| formula | system | method | remark | quadrupole coupling C_Q of ¹⁷O [MHz] |
|---|---|---|---|---|
| a-InGaZnO4 (low density, 4.75 g/cc) | O atom (bonded to 2 In and 1 Ga; 3.77 Å from the defect) at interstitial H (charge -1; as H on metal; nearest metals Ga at 1.7 Å, In at 2.0 Å, In at 2.4 Å, In at 3.2 Å and Ga at 3.4 Å) | HSE06 on r²SCAN geometries | such values missed their lab check; a learned potential made the glass; usually not the lowest form at this charge | 5.93 |